First-principles data

In₅AsP₂SO₂ (No. 25); PBEsol (remark: doubtful: the cell and its end members may not have kept one structure); mixing energy relative to In₅As₃SO₂ and In₅P₃SO₂ in the Pmm2 structure: 0.633 meV atom⁻¹